Calculated properties

Compound & Space group & System & Method & Remark & Result \\
\hline
pristine C54-TiSi2(001) & - & reaction [C5H4N]* + Ru(tmm)(CO)3 → [C5H4N]Ru(tmm)(CO)2* + CO (Ru(tmm)(CO)3 = tricarbonyl(trimethylenemethane)ruthenium) at a full inhibitor layer of pyridine (bound by pyridine → C5H4N* + H*; 3.8 per nm²), 1.57 nm² cell, gas at 10 Pa & transition-state theory on optB88-vdW//r2SCAN+rVV10 & not checked against measurements; from a constrained structure, not a true saddle; the slab has a lower form; with estimated vibrations & log10 of the rate constant from the adsorbed state in s⁻¹ at 250 °C -29.1 \\
amorphous In-Ga-Zn oxide (In:Ga:Zn = 2:1:2) & - & In atom (bonded to 6 O; to 5 O without the defect; 3.90 Å from the defect) at an O vacancy holding two H (charge 0; as two H on metals; the missing O was bonded to 2 In, 1 Ga and 1 Zn; nearest metals Zn at 1.9 Å, In at 2.2 Å, Ga at 2.3 Å, In at 2.6 Å and Zn at 3.1 Å) & LAK on r2SCAN geometries & such values missed their lab check, which had only other elements; a learned potential made the glass; includes a lasting rearrangement of the glass & ¹¹⁵In nuclear quadrupole coupling constant (C_Q) 199 MHz \\
Pd5AgP & P4/mmm & r2SCAN structure & PBEsol + Boltzmann transport with a constant mean free path & the same calculation in r2SCAN missed its lab check & ordinary low-field Hall coefficient RH for B ∥ a at 295 K (negative for electrons) -2.09 ×10⁻¹⁰ m³/C; low-field ordinary RH (295 K, H ∥ c) -0.251 ×10⁻¹⁰ m³/C; orientationally averaged weak-field ordinary Hall coefficient at 295 K -1.48 ×10⁻¹⁰ m³/C \\
W–W pair (neutral atoms, isolated) & - & lowest electronic state found, head-on collision, by centre-of-mass energy & scalar-relativistic ωB97M-V & not checked against measurements; lacks spin-orbit coupling, which matters here & r_min at 1 eV 1.714 Å; r_min at 3 eV 1.660 Å; r_min at 10 eV 1.547 Å; r_min at 30 eV 1.394 Å; r_min at 100 eV 1.184 Å \\
MoSi2(10-11) surface reaction HCO* → CH* + O* (hexagonal crystal structure, Si-terminated slab) & - & - & harmonic transition-state theory on optB88-vdW//rev-vdW-DF2 & the same calculation in rev-vdW-DF2 missed its lab check on barriers & log10(k1/s⁻¹), forward step, T = 200 °C 8.9; log10(k1/s⁻¹), forward step, T = 300 °C 9.6; log10(k1/s⁻¹), forward step, T = 400 °C 10.2; log10 of the reverse reaction rate per site in s⁻¹ at unit coverages and 300 °C 0.8 \\
polar orthorhombic (Pca21) HfO2 with Lu on 6.25% of the cation sites and Nb on 6.25% of the cation sites & - & stress-free, one quasi-random Hf28Lu2Nb2O64 cell, uniform polarization reversal through the tetragonal structure & DFT-r2SCAN & the same calculation in r2SCAN+rVV10 missed its lab check; real films switch at far lower fields & homogeneous-switching coercive field from the path's steepest slope, forward 17.8 MV/cm; intrinsic switching field from the maximum slope of the energy path, backward 16.6 MV/cm \\
interstitial O at the coincidence interface of B20 CoSi(001) with Ti(0001) & - & one solute atom per 1.15 nm², matched at 6:15 surface cells, rotated by 0°, Ti strained by 3.4% and -0.5% & DFT-r2SCAN & this method missed its lab check; an idealized interface, with no sites tried inside the Ti; the partner has distorted; may not be fully relaxed; the host has moments that may be an artifact; the interface was relaxed in a higher electronic state; the conductor would break within itself first & Rice-Wang change in work of separation per solute atom, solute on the CoSi fracture surface (negative if embrittling) 1.96 eV; ΔW_sep (solute on the CoSi fracture surface) 0.27 J/m2 \\
sphalerite-type GaN with Zn and Zr occupying 25% and 25% of the cation sublattice, respectively & - & stress-free, one quasi-random Ga24Zn12Zr12N48 cell & DFT-r2SCAN & not checked against measurements & ΔE relative to wurtzite 39.1 meV per formula unit \\
C40 niobium disilicide & P6222 & - & r2SCAN+SOC & not checked against measurements & ħ²ω_p² (Drude, E ∥ a) 9.79 eV²; c-axis Drude plasma energy squared 16.4 eV² \\
InP (indium phosphide) & - & beryllium on the indium site (Be(In)) & r2SCAN+rVV10 & - & Bader charge of the Be atom in charge state -1 1.61 e \\
CaAu2 & Imma & r2SCAN structure, axes a < b < c & DFT-r2SCAN & - & ρλ along the a axis at constant λ 12.8 ×10⁻¹⁶ Ω m²; ρ₀λ product along b (constant mean free path approximation) 22.0 ×10⁻¹⁶ Ω m²; c-axis ρ₀λ figure of merit in the constant-mean-free-path approximation 15.0 ×10⁻¹⁶ Ω m²; ρ0λ from the directionally averaged conductivity in the constant-mean-free-path approximation 15.8 ×10⁻¹⁶ Ω m² \\
amorphous In-Ga-Zn oxide (In:Ga:Zn = 3:1:1) & - & In atom (with a share of the trapped electrons; neighbours O at 2.10, 2.13, 2.14 and 2.22 Å; nearest metal In at 3.05 Å; 1.91 Å from the defect) at an O vacancy (charge 0; the missing O was bonded to 3 In; nearest metals In at 1.9 Å, In at 1.9 Å, In at 2.0 Å, Ga at 3.5 Å and In at 3.8 Å) & LAK ΔSCF on r2SCAN geometries & not checked against measurements; a learned potential made the glass & core-electron binding energy shift ΔCEBE of In 3d from the In mean in the defect-free film 0.06 eV \\
the gas-phase oxygen transfer Ru(C6H6) + N2O → RuO(C6H6) + N2 & - & - & ωB97X-D3(BJ) (ωB97X-V for some structures) & - & transition-state entropy at 298 K and 1 bar (relative to the separated reactants, triplet path, step 2 of 2) -136.8 J/(mol K); zero-point contribution to the transition-state enthalpy (relative to the separated reactants, triplet path, step 2 of 2) -3.9 kJ/mol \\
gaseous CoCl2 & - & - & ωB97M-V//ωB97X-D3(BJ) & - & 2S + 1 of the lowest-energy spin state 4 \\
bcc Mo(110) capped with a thin melt-quenched Si3N4 layer & - & layer of 50 atoms per nm², mean of 2 samples, 112 Å² surface cell & DFT-r2SCAN & a learned potential made the layer & mean length of the Mo–N bonds joining the added atoms to the substrate 2.14 Å; mean length of the Mo–Si bonds joining the added atoms to the substrate 2.83 Å \\
SiCH3* → CH3* + Si* on Mo(110) precovered with 12.5 C/nm² & - & 1.12 nm² cell & optB88-vdW//rev-vdW-DF2 & the same calculation in rev-vdW-DF2 missed its lab check on clean surfaces' barriers; the layer has a lower arrangement that the search missed; the barrier may be too high, as the path starts above the reactants' lowest state; the surface itself rearranges; counts from the reactant's rearranged layer; the top may be too high, as its layer is in a higher form than the reactant's; may include a further rebuilding of the surface; the barrier may be too low, as DFT didn't follow the whole path & coverage-induced shift of the transition-state energy from its clean-surface value, both relative to the gas phase 0.27 eV \\
short-circuited capacitor of tetragonal P4mm PbTiO3(001) with VN(001) electrodes & - & 17 cation planes thick, ending in PbO, rock-salt VN strained to fit the film, abrupt single-domain model & LDA on r2SCAN+rVV10 geometries & the same calculation in HSE06 missed its lab check; the electrode is strained by up to 5.3%; carriers spilled into the film in r2SCAN+rVV10, so barriers and fields reflect a pinned band edge, not the interface & Schottky barrier for electrons ΦBn (P away from the contact) -0.11 eV; electron Schottky barrier height with polarization pointing toward the interface -0.05 eV; hole injection barrier at the electrode from which the polarization points away 1.77 eV; Φp (P pointing toward the interface) 1.71 eV \\
InGaZnO4 with an amorphous structure & - & O atom (bonded to 1 Ga and 2 Zn; 3.66 Å from the defect) at interstitial H (charge -1; as a hydroxyl; nearest metals Ga at 2.2 Å, Zn at 2.3 Å, Ga at 2.7 Å, Ga at 2.7 Å and In at 3.0 Å) & LAK on r2SCAN geometries & such values missed their lab check; a learned potential made the glass; metals trap two of the electrons, and in HSE06 such forms are almost never as stable as charge +1 & ¹⁷O quadrupolar coupling constant C_Q -3.00 MHz \\
diamond (carbon) & - & carbon vacancy (v(C)), in its lowest form at each charge & DFT-HSE06 & the spin is unsure & P_min (q = 0), lowest principal value of the elastic dipole tensor Pij (P > 0 for expansion) -3.6 eV; intermediate principal elastic dipole component, charge 0 (sign convention: positive = expansive) 5.3 eV; maximum eigenvalue of the elastic dipole tensor Pij for q = 0 (positive = expansive) 5.3 eV \\
the aqueous cleavage of the Si-Cl bond of Si(SiH3)3-Cl (a cluster model of silicon after a halogen's etch) by F⁻ & - & 2 further explicit waters, etchant at 1 mol/L, associative path & ωB97M-V/SMD//B3LYP-D4 & this method missed its lab check; no saddle was found, so a constrained structure stands in for it & ΔG(isolated reactants → transition state 2) for cleavage of the Si–Cl bond at 25 °C 3.0 kJ mol⁻¹ \\
amorphous ternary oxide containing gallium and zinc in a mole ratio of 1 to 5 & - & Zn atom (bonded to 4 O at 1.93 to 2.22 Å), defect-free, quenched sample 2 & HSE06 on r2SCAN geometries & such values missed their lab check; a learned potential made the glass & zinc-67 quadrupolar coupling C_Q 25.2 MHz \\
amorphous In-Ga-Zn-O (In:Ga:Zn = 1:3:6) & - & Zn atom (bonded to 4 O; 3.49 Å from the defect) at an O vacancy holding two H (charge 0; as two H on metals; the missing O was bonded to 1 In, 1 Ga and 2 Zn; nearest metals Ga at 1.8 Å, Zn at 1.8 Å, Zn at 2.5 Å, In at 2.9 Å and Zn at 3.5 Å) & DFT-r2SCAN & such values missed their lab check; a learned potential made the glass; includes a lasting rearrangement of the glass & zinc-67 quadrupolar coupling C_Q -15.9 MHz; quadrupolar asymmetry 0.68 \\
first transition state for Si–O bond cleavage in Si(OH)3-OSiH3 (SiO2 cluster model) by H2SO4 in water & - & 3 further explicit waters, etchant at 1 mol/L, its parts already together, associative path; at this point: Si-O forms and 2 H transfers & ωB97M-V/SMD//B3LYP-D4 & - & Si-O WBO (bond to leaving group) 0.47; partial charge on the central Si from IAO population analysis 1.87 e; IAO partial charge of the leaving oxygen atom -0.89 e; Wiberg index of the developing Si···O bond 0.41 \\
reaction Rh(EtCp)(cod)(g) + 0.9911 chd(g) → Rh(s) + 2.743 cyclo[C(CHCH3)CHCHCHCH](g) + 1.746 CH4(g) & - & chd: 1,3-cyclohexadiene, cod: 1,5-cyclooctadiene & CCSD(T) with measured sublimation enthalpies & - & enthalpy of reaction at 298 K 1.29 eV \\
an extra Zn atom in organosilicate glass (SiCOH) with CH2 as a quarter of its bridges & - & charge 0, mean over cells & r2SCAN+rVV10 on r2SCAN geometries & not checked against measurements; the glass is a bond-switching model & diffusion barrier for 10 Å of travel starting at the global-minimum site 2.75 eV \\
gas-phase reaction MgMe2 + H2O → MgMe(OH) + CH4 & - & - & ωB97M(2)//PBE0-D3(BJ) & not checked against measurements; the reactants first form a complex; the barrier from the reactants' complex may be much higher & enthalpy of activation, ΔH‡, at T = 298 K for a single step, with separated reactants as the zero of enthalpy -28.2 kJ mol⁻¹ \\
oxygen vacancy near the a-HfO2/a-SiO2 interface & - & 2.0 Å into the amorphous HfO2 from interface 1, total charge 0, reaction: among the atoms of the O vacancy + H2, a step that breaks Hf-H, Hf-O, Hf-H, Hf-O, Hf-O and Hf-H and forms Hf-O, Hf-H, Hf-O, Hf-O, Hf-O, Hf-O, Hf-H, Hf-H and O-Si & r2SCAN + harmonic transition-state theory & one path at one site in one model; a more direct path may be much lower; may include a change elsewhere in the stack; the start was held apart, and is no minimum; a doubtful saddle; no saddle lies above both ends; the start differs between HSE06 and r2SCAN; only H's modes are counted; no tunnelling; not checked against measurements & KIE (kH/kD) of the forward reaction at 125 °C 1.0; KIE (kH/kD) of the forward reaction at 400 °C 1.0 \\
2×1 reconstruction of Ge(100) with one H at each end of every dimer & - & ordered monolayer of the alkene C13H26 (Ge-H* + R-CH=CH2 → Ge-CH2CH2R*, R = undecyl), 3.13 molecules per nm², 1 per cell & rev-vdW-DF2 & not checked against measurements & average reaction energy per adsorbate (uncoated surface and gas as reference, negative = favourable) -2.22 eV; area-normalized reaction energy with respect to the uncoated substrate and the vapor (negative values favorable) -6.9 eV/nm² \\
free-standing (-111) slab of monoclinic (P21/c) HfO2 with 5 cation layers & - & with 2 × (O replaced by NH) on each face per 44 Å² cell & r2SCAN+rVV10 & not checked against measurements; sensitive to the arrangement of H; the k-mesh can miss a band edge & depth of the bulk conduction band minimum below the mean vacuum level of the two faces 1.54 eV \\
HfO2 (polar orthorhombic Pca2₁) doped with Ca on 3.12% of the cation sublattice and charge-balanced by vacancies on 1.56% of O sites & - & (001) film at -1% biaxial strain, one quasi-random Hf31CaO63 cell, lowest unconstrained path found for polarization reversal in 32 formula units & DFT-PBEsol & not checked against measurements; the path passes a structure below both polar states & activation barrier for ferroelectric switching 29.8 meV per formula unit \\
the gas-phase dissociation GeH(GeH3)⁻ → Ge(GeH3) + H⁻ & - & - & ωB97M-V//ωB97X-D3(BJ) & not checked against measurements & D(0 K) 3.66 eV \\
Ti (titanium) & P63/mmc & substitutional aluminum (Al(Ti)) & DFT-r2SCAN & not checked against measurements & Al defect formation energy (reference: elemental bulk Al) -0.98 eV \\